Task: estimate the DFT-r2SCAN result for an O atom (bonded to 1 In, 1 Ga and 1 Zn; 3.52 Å from the defect) at interstitial H (charge -1; as a hydroxyl; nearest metals Ga at 2.4 Å, In at 2.5 Å, In at 2.8 Å, In at 3.0 Å and In at 3.6 Å) in In-Ga-Zn oxide (amorphous, 3:2:1 metal atomic ratio) (remark: not checked against measurements; a learned potential made the glass; it may ionize in a larger cell; metals trap two of the electrons, and in HSE06 such forms are almost never as stable as charge +1; without the cell's charged background, about 0.2 eV higher per unit of positive charge; with the core hole its sign may differ).
Answer: initial-state O 1s binding-energy shift (relative to its element's mean in the defect-free film) -0.03 eV and initial-state O 1s binding-energy shift (relative to the same atom without the defect) 0.04 eV

Q: What does B3LYP-D4/C-PCM give for the first intermediate in the aqueous cleavage of the Si-O bond of Si(NH2)2(OH)-OSiH3 (a cluster model of silicon oxynitride) by HO2⁻ (keeping its O-O bond) (3 further explicit waters, etchant at 1 mol/L, associative path; at this point: adduct)?
A: The Si-O distance (bond to the leaving group) is 1.806 Å.

Q: What does HSE06 on r2SCAN geometries give for an O atom (bonded to 2 Ga and 1 Zn; 3.69 Å from the defect) at interstitial H (charge -1; as H on metal; nearest metals Zn at 1.6 Å, Zn at 1.8 Å, Ga at 2.8 Å, Zn at 2.9 Å and Zn at 2.9 Å) in amorphous gallium-zinc oxide (1:1 Ga:Zn) (remark: such values missed their lab check; a learned potential made the glass; usually not the lowest form at this charge)?
A: The quadrupole coupling C_Q of ¹⁷O is 4.20 MHz.

Q: What does r2SCAN on r2SCAN+rVV10 geometries give for a surface Ti atom (bonded to 2 N, and to 3 O of the adsorbate; 1.4 Å above the adsorbate-free surface's top heavy atom) beside reacted O3 (split into HO2 (with H from the slab, on Ti) and O (on Ti)) on TiN(111) slab capped by a complete layer of NH in place of the next N plane (adsorbate coverage of 1.08 per nm²) (remark: an idealized termination; other products may be lower)?
A: The Bader charge of Ti (ground state) is 2.09 e and the Bader charge of Ti (with the core hole, counting its charge) is 1.84 e.

Q: What does transition-state theory on HSE06-D3(BJ) on r2SCAN+rVV10 geometries give for one He atom on free-standing graphene with a four-atom hole (one C and its three neighbours) (remark: not checked against measurements; rough, by a factor of ten or more; no tunnelling)?
A: The log10 of the rate of crossing the barrier through the sheet in s⁻¹ (per opening, from the gas at 1 bar, 25 °C) is -4.6 and the log10 of the rate of crossing the barrier through the sheet in s⁻¹ (per opening, from the gas at 1 bar, 400 °C) is 1.8.

Q: What does PBEsol on r2SCAN+rVV10 geometries give for RP-phase Sr$_4$Ti$_3$O$_{10}$ co-doped with 1 La and 1 Na at the Sr site per 2 f.u. (lowest-energy ordering found, stress-free, space group P1, RP reference cell with a ≤ b) (remark: this method missed its lab check; the Ruddlesden-Popper cell can't hold tilts that may lower it)?
A: The optical permittivity along a is 5.68, the optical permittivity along b is 5.66 and the optical permittivity along c is 5.28.

Task: estimate the DFT-r2SCAN result for Rh on Zn's site in wurtzite ZnO (P63mc) (in its lowest form at each charge) (remark: not checked against measurements).
Answer: lowest principal value of the elastic dipole (positive if it expands the crystal) (charge +2, Fermi level at the valence band top) 6.1 eV, middle principal value of the elastic dipole (positive if it expands the crystal) (charge +2, Fermi level at the valence band top) 9.6 eV and highest principal value of the elastic dipole (positive if it expands the crystal) (charge +2, Fermi level at the valence band top) 14.6 eV

Task: estimate the HSE06-D3(BJ)//r2SCAN+rVV10 result for the reaction Ni* + 2 F* + 2 PMe3(g) → Ni vacancy + NiF2(PMe3)2(g) at a top Ni atom (originally bonded to 5 F) on NiF$_2$(110) (1.20 nm² slab cell) (remark: not checked against measurements).
Answer: overall reaction energy per atom removed 2.46 eV

Q: What does rev-vdW-DF2//r2SCAN+rVV10 give for the etch step (*Si)2(*SiCl)SiCl + Cl(g) → (*Si)2SiCl2 + *SiCl• (Cl• breaking the Si-Si dimer bond; biaxially strained by -2%) on silicon (100)-(2×1) with a single chlorine on each dimer atom (1.14 nm² slab cell) (remark: r2SCAN+rVV10 missed its lab check on barriers; a barrierless path may exist; semilocal DFT tends to lower or remove radicals' barriers; the saddle may be that of another motion)?
A: The reverse barrier (from an intermediate) is 1.10 eV.

Q: What does r2SCAN ΔSCF on HSE06 geometries give for a Ga atom (bonded to 4 N at 1.84 to 2.03 Å; 1.8 Å from the defect's centre; 1.3 Å into the GaN from the interface at the N face (000-1) of GaN) at an N dangling bond (backed by three Ga) (charge -1; 0.8 Å into the GaN from the interface at the N face (000-1) of GaN) in a stack of Si3N4 on the polar faces of GaN (remark: atoms' shifts narrowly missed their lab check; one small model of the interface)?
A: The core-level Ga 2p binding-energy shift (relative to the same atom without the defect) is -0.99 eV.

Task: estimate the RPBE//rev-vdW-DF2 result for Ir(CH$_2$CHCH$_2$)$_3$* dissociation into Ir(CH$_2$CHCH$_2$)$_2$* and CH$_2$CHCH$_2$* on Ir(111) with 3.7 preadsorbed NH per nm² (slab cell with a surface area of 1.61 nm²) (remark: counts from the reactant's rearranged layer; the top may be too high, as its layer is in a higher form than the reactant's; the search may have missed a lower arrangement of the layer; any barrier to entering the layer is left out; DFT didn't follow the whole path; the saddle is mainly another motion than the bond's breaking).
Answer: energy of the transition state relative to the gas-phase reactant 1.83 eV

Q: What does PBE0-D3(BJ)/SMD//B3LYP-D4 give for Ga–As bond cleavage in Ga(OH)$_2$(H$_2$O)-AsH$_2$ (a cluster model of GaAs) by H$_3$PO$_4$ in aqueous solution (extra explicit waters: 4, etchant: 1 M, path: new group binds to the metal first) (remark: this method missed its lab check; includes the metal's uptake of water; the metal may hold too few waters)?
A: The Gibbs energy of the third transition state relative to the separated reactants (Ga-As breaks, 25 °C) is 7.0 kJ/mol.

Q: What does RPBE//r2SCAN+rVV10 give for the removal of one surface atom as GeCl4(g) on initially bare rutile GeO2(110), after adsorbing 8.4 HCl per nm² (1.07 nm² cell) (remark: not checked against measurements; an upper bound; sensitive to the slab's thickness)?
A: The removal energy (at the easiest site found, with any ligands taken from the surface) is -2.10 eV.

Q: What does RPBE on rescaled r2SCAN geometries give for an isolated [100] wire in vacuum, 0.63 nm in diameter, of Ru$_2$Al$_3$ (I4/mmm) (modeled as a periodic Al$_4$Ru$_3$ cell of 7 atoms) (remark: this method missed its lab check on elements' work functions)?
A: The work function is 3.78 eV.

Task: estimate the HISS result for In-on-Hf substitutional defect near the amorphous HfO$_2$/amorphous In$_3$GaZn$_2$O$_8$ heterointerface (7-coordinated site (all O) in amorphous HfO$_2$, 2.1 Å away from interface 2) (remark: one site in one model; a metastable level in HSE06; involves a charge at which the stack's own anions bond to each other; the same calculation in HSE06 missed its lab check).
Answer: transition level above valence band of amorphous In3GaZn2O8 (+1/0) 2.27 eV

Task: estimate the DFT-PBEsol result for antipolar orthorhombic (Pbca) HfO$_2$ doped with 6.25 cat.% Ce (+3% biaxial strain relative to the polar phase's (001) plane, lowest-energy orientation for this phase, one Hf$_{30}$Ce$_2$O$_{64}$ SQS cell) (remark: not checked against measurements).
Answer: calculated band gap (counting any defect levels) 2.08 eV

Task: estimate the r2SCAN+rVV10//rev-vdW-DF2 result for the SiH$_3$Cl* → SiH$_2$Cl* + H* step on Co/Si-terminated CoSi(100) carrying 2.6 preadsorbed acetylacetonate (acac) ligands per nm² (1.56 nm² cell, acac: acetylacetonate) (remark: the same calculation in rev-vdW-DF2 missed its lab check on clean surfaces' barriers; the barrier may be too high, as the path starts above the reactants' lowest state; the slab's lower magnetic state isn't used).
Answer: activation barrier from the adsorbed reactant 0.39 eV, reverse activation barrier from the separately adsorbed products 0.92 eV and energy of the transition state relative to the gas-phase reactant -0.32 eV

Task: estimate the DFT-PBEsol result for chemical (antisite) disorder in Al$_2$Ti (Cmmm) (long-range order parameter S = 0.74 (S = 1 fully ordered, S = 0 fully random), ferromagnetic starting moments) (remark: relaxed without spin).
Answer: density 3.56 g/cm³ and volume change from the perfect crystal with as many sites (uncertain by 0.5 points or more) 1.7 %

Q: What does DFT-HSE06 give for Cd on Ga's site in Ga3AlP4 (P-43m) (an ordered alloy) (remark: may be too deep; not checked against measurements)?
A: The transition level above valence band (0/-1) is 0.30 eV and the transition level below conduction band (0/-1) is 1.99 eV.

Task: estimate the DFT-r2SCAN result for magnesium interstitial in amorphous La$_2$Si$_2$O$_7$ (total charge +2, sample mean over the set of cells) (remark: a learned potential made the glass).
Answer: Bader charge of Mg (at the transition state of migration) 1.77 e, net spin moment (at the transition state of migration) 0.0 μB, distance from Mg to its nearest atom (at the transition state of migration) 1.90 Å and strain energy of the glass (at the transition state of migration) 3.04 eV

Q: What does DFT-HSE06 give for V$_{\mathrm{Ga}}$-Ca$_{\mathrm{Ga}}$ in hexagonal GaN (spin magnetic moments of 2 and 1 μB in charge states -2 and -3, respectively) (remark: one charge is never the lowest (negative U); the pair isn't bound at some charges)?
A: The transition level above valence band (-2/-3) is 2.05 eV and the transition level below conduction band (-2/-3) is 1.16 eV.

Q: What does LAK on r2SCAN geometries give for an O atom (bonded to 1 In and 2 Ga at 1.81 to 2.27 Å) in amorphous indium-gallium oxide (1:1 In:Ga) (defect-free quenched configuration #7) (remark: such values missed their lab check; a learned potential made the glass)?
A: The quadrupole coupling C_Q of ¹⁷O is 3.55 MHz.

Task: estimate the rev-vdW-DF2//r2SCAN+rVV10 result for the etch step *PH + HCl(g) → Cl (on 2 In) + *PH-H (HCl splitting its H-Cl bond) on (2×2)-reconstructed InP(100) surface with singly H-capped P dimers (1.39 nm² slab cell) (remark: not checked against measurements).
Answer: adsorption energy before reaction (negative if bound) -0.36 eV and reaction energy (from the separated reactants to the product) -0.99 eV

Q: What does r2SCAN+rVV10 give for the band of the O-H stretch of OH bonded to Si (the higher in wavenumber of 2 such; one mode per cell) at the reacting site after the step Zn-O-H* + HfCl4 → Zn-O-HfCl3* + HCl (earlier: ZnMe2 binds at O-H and loses Me as CH4, then H2O replaces the grafted group's Me with OH, releasing CH4) on α-cristobalite SiO$_2$(101) slab bearing 4.9 single silanols (≡Si-OH) per square nanometer of surface (1.6 nm² per periodic cell) (remark: the product may have lower forms)?
A: The mean length of the stretching bonds is 0.961 Å and the Cartesian force constant between the bond's two atoms (along the bond) is 50.1 eV/Å².